Simulation summary

LDA on r2SCAN+rVV10 geometries run on unsupported (111) nanosheet comprising 3 cationic layers of orthorhombic Pca21-ZrO₂, polarization along c, 1 OH⁻ adsorbed on the positive surface and 1 H⁺ on the negative surface per 46 Å² cell (remark: not checked against measurements; sensitive to the arrangement of H) finished: E_vac(P+ face) − E_vac(P− face) = 0.33 eV
r2SCAN+rVV10 run on a free-standing (001) film of 6 cation layers cut from polar orthorhombic (Pca21) Hf0.5Zr0.5O2, polar axis c, Hf and Zr in alternate planes, at +1.5% biaxial strain, with 1 × (OH⁻ added on the positive face and H⁺ added on the negative face) per 27 Å² cell (remark: not checked against measurements; sensitive to the arrangement of H) finished: E_vac(P+ face) − E_vac(P− face) = 0.34 eV
r2SCAN on r2SCAN+rVV10 geometries run on unsupported (101) nanosheet comprising 8 cationic layers of orthorhombic Pca21-HfO₂, polar direction c, 36 Å² surface cell with 1 H⁺ attached to the negative face and 1 Cl⁻ to the positive face (remark: not checked against measurements; sensitive to the arrangement of H) finished: E_vac(P+ face) − E_vac(P− face) = 1.39 eV